DFT results

At the GGA-PBEsol level, a (1 1 0) slab of BaPd5Sb4 (space group I-4) shows a specific surface energy of 0.6 J/m2.
At the r2SCAN+rVV10 level, AlGeSe3 (space group R-3) shows a net magnetic moment μ of 0.0 μB/atom.
According to a fit to the RPA's screening (on r2SCAN's bands), titanium(IV) oxide (TiO2) (space group Fd-3m) has an inverse range of the dielectric screening of 1.03 Å⁻¹.
According to HSE, Lu2PtB3C3Bi (space group R3) has a theoretical min. direct gap of 0.32 eV.
According to r²SCAN, a (1 0 3) slab of CaFe2Co2 (space group I4/mmm) has a specific surface energy of 1.5 J/m2.
At the GGA-PBEsol level, the (111) surface of Li7MgCu4Ge4 (space group P-43m) shows a specific surface energy of 0.9 J/m2.
According to HSE, GdFe3O6 (space group P21/c) has a theoretical electronic band gap of 2.8 eV.
According to r²SCAN, a (1 1 1) slab of Mo2Pt (space group Cmcm) has a specific surface energy of 2.3 J/m2.